DFT results

Task: estimate the r²SCAN result for CrRu3Al2 [P-3m1, No. 164].
Answer: formation energy per atom -0.46 eV atom⁻¹

Task: estimate the r²SCAN result for NbSiO4 [P21, No. 4].
Answer: formation energy per atom -2.86 eV atom⁻¹

Q: What does vdW-DF3-opt2 give for TlSbSeS [P21/m]?
A: The formation energy per atom is -0.34 eV atom⁻¹.

Task: estimate the r2SCAN+rVV10 result for VTeF [P2/m, No. 10].
Answer: formation energy per atom -1.76 eV atom⁻¹